hydrogen interstitial (H_i) in a-In-Ga-Zn-O with In:Ga:Zn = 4:1:1 by HSE06 (relaxed in HSE06) + transition-state theory with r²SCAN prefactors (remark: a learned potential made the glass; the activation energy is too high, to judge by measurements) -> standard deviation over samples of the activation energy of the defect's diffusivity (charge +1, 100 to 400 °C) 0.24 eV